Simulation summary

Within rev-vdW-DF2, the (11-20) surface plane of LiAuH2 (R-3m) (11.0 Å thick layer) (remark: doubtful: it includes the strain energy of another functional's geometry) is found to have a surface energy of 0.49 J/m2.
A neutral La vacancy (site 3 of 3) in La3Ti4O12 (Amm2) (38-atom cell, from the pure elements) was studied in r²SCAN, where its defect formation energy equals 6.88 eV.